DFT results

Task: estimate the vdW-DF2 result for tetragonal SrCu₂O₂ in I4₁/amd.
Answer: mean electron effective mass 1.12 electron masses

Q: What does PBEsol give for monoclinic IrSnS in P2₁/c?
A: The mean electron effective mass is 1.66 electron masses.

Q: What does HSE06 give for orthorhombic ordered Sr₀.₅Ca₀.₅GeO₃ in Pmma (2 + 2 superlattice)?
A: The mean electron effective mass is 0.22 electron masses.

Task: estimate the LDA result for orthorhombic KAgBr₂ in Pmmm (3 + 3 superlattice).
Answer: mean electron effective mass 0.28 electron masses

Q: What does optB88-vdW give for monoclinic Hg₂Mg₄S₂Te₃Se in Cm?
A: The mean electron effective mass is 0.09 electron masses.

Task: estimate the SG4 result for triclinic Ca₂LaScCu₂Se₆ in P1̄ (2 + 2 superlattice) (remark: doubtful).
Answer: mean electron effective mass 0.62 electron masses

Task: estimate the HLE17 result for monoclinic AgAuP₂O₄ in Pm (1 + 1 superlattice).
Answer: mean electron effective mass 0.86 electron masses

Task: estimate the HSE06 result for monoclinic BaMgO₄ in C2.
Answer: mean electron effective mass 1.01 electron masses

Task: estimate the r2SCAN result for orthorhombic Ba₂CaMgPb₂ in Pmc2₁ (1 + 1 superlattice).
Answer: mean electron effective mass 0.28 electron masses

Task: estimate the TASK result for cubic NaSrSb in F4̄3m.
Answer: mean electron effective mass 0.66 electron masses

Task: estimate the LDA result for cubic calcium metasilicate perovskite in Pm3̄m.
Answer: mean electron effective mass 0.42 electron masses

Q: What does PBEsol give for chalcopyrite magnesium silicon phosphide?
A: The mean electron effective mass is 0.34 electron masses.

Task: estimate the MS0 result for monoclinic ZnGePSb in Cc (remark: doubtful).
Answer: mean electron effective mass 0.06 electron masses

Task: estimate the r2SCAN result for RbGaS2 in Ama2.
Answer: mean electron effective mass 0.36 electron masses

Q: What does MS0 give for Zn2TeSe in I-42d?
A: The mean electron effective mass is 0.10 electron masses.

Task: estimate the HSE06 result for monoclinic YLuBi₂O₈ in C2 (1 + 1 superlattice).
Answer: mean electron effective mass 0.36 electron masses

Q: What does MS0 give for β-cristobalite silicon dioxide in I4̄2d?
A: The mean electron effective mass is 0.56 electron masses.
When SiO2 (amorphous) is measured, the electron mass is 0.5 m_e (film, tunnelling effective mass, thermally grown thin oxide, Fowler-Nordheim tunnelling).

Task: estimate the PBEsol result for SrCaO2 in P-3m1 (3 + 3 superlattice).
Answer: mean electron effective mass 0.56 electron masses

Q: What does MVS give for orthorhombic In₂NbVO₈ in Amm2 (1 + 1 superlattice) (remark: doubtful)?
A: The mean electron effective mass is 3.86 electron masses.

Task: estimate the r2SCAN result for trigonal ordered Sr₀.₅Ca₀.₅AgAs₀.₅P₀.₅ in P3m1 (1 + 1 superlattice).
Answer: mean electron effective mass 0.04 electron masses

Task: estimate the LDA result for orthorhombic ordered Ba₀.₅Ca₀.₅Mg₂Sb₂ in Cmme (2 + 2 superlattice).
Answer: mean electron effective mass 0.30 electron masses

Q: What does TM give for CsGeClBr2 in P4mm?
A: The mean electron effective mass is 0.12 electron masses.

Task: estimate the PBEsol result for monoclinic YScC₃N₆ in Cm (1 + 1 superlattice).
Answer: mean electron effective mass 0.88 electron masses

Task: estimate the HSE06 result for trigonal Na₂SrSeS in P3m1 (1 + 1 superlattice).
Answer: mean electron effective mass 0.26 electron masses